Calculated properties

PBE+U predicts that a fluorine dopant on an oxygen site (F(O)) in TiO2 (Fd-3m) (1 in 16) (remark: doubtful) has a net magnetic moment of the simulation cell (spin only) of 0.001 μB and a largest atomic spin magnetic moment of 0.000 μB.